r²SCAN+rVV10 run on Si0.5Ge0.5(100)-(2×1), with one Cl on each dimer atom, surface Ge atom (bonded to 3 Si, and to C of the adsorbate; 2.0 Å below the adsorbate-free surface's top heavy atom) beside reacted AlMe2(OiPr) (split into C4H10AlClO (with Cl from the slab, with no bond to the surface) and CH3 (on Ge)), coverage 0.82 per nm² (remark: one random arrangement of the alloy; other products may be lower) finished: shortest bond length Ge-Si = 2.40 Å, longest bond length Ge-Si = 2.45 Å, bond length Ge-C (to the adsorbate) = 1.96 Å